| Formula | Symmetry | System | Functional | Result |
|---|---|---|---|---|
| K2PtCl4 | P4/mmm | Br substituting for Cl, 1 in 16 | rev-vdW-DF2 | calculated largest eigenvalue gap in the neighborhood of the Fermi level 1.566 eV; calculated HOMO-LUMO gap 1.566 eV |
| Ge2Sc2Te5 | No. 164 | neutral Ge-on-Te antisite defect (Ge_Te) (next to 3 Sc), periodic cell with 36 atoms | DFT-LDA | calculated largest eigenvalue gap in the neighborhood of the Fermi level 0.274 eV; calculated HOMO-LUMO gap 0.000 eV |
| Ni2AsBi | No. 187 | (11-20)-oriented surface, thickness t = 3.8 Å | GGA-PBEsol | specific surface energy 0.63 J m⁻² |
| TaNbC2 | - | (110) film, about 11 Å thick ({100} on the underlying cubic axes) | PW91 | density of states within about 0.2 eV of the Fermi energy 0.343 states/eV per atom |